Computed values

| crystal | method | remark | Mo-F bond length in the transition state (breaking bond) [Å] | fluorine-silicon distance in the activated complex (bond being formed) [Å] | ν‡ (magnitude of the imaginary frequency, fixed slab) [cm-1] | net Bader charge on the adsorbate in the activated complex [e] | ΔE_ZPE‡ for the forward reaction [eV] |
|---|---|---|---|---|---|---|---|
| surface reaction MoF5* + SiH3* → MoF4* + SiH3F* on the mixed Mo/Si-terminated (110) surface of tetragonal MoSi2 | rev-vdW-DF2 | a lower path, on which other bonds change too, may exist | 2.07 | 2.14 | 133 | -1.39 | 0.02 |